| crystal | symmetry | system | functional | lowest optical phonon at the zone centre (negative if imaginary) [cm⁻¹] |
|---|---|---|---|---|
| V2GeN | P63/mmc | on the lattice of Ti2GeN | DFT-HSE06 | 43.32 |